First-principles data

formula & symmetry & theory & remark & CBM effective mass [m_0] \\
\hline
SrCaScVO₆ & I4̄, tetragonal & LAK & doubtful & 1.30 \\
ordered SnS₀.₅Se₀.₅ & Pmc2₁, orthorhombic & rev-vdW-DF2 & - & 0.20 \\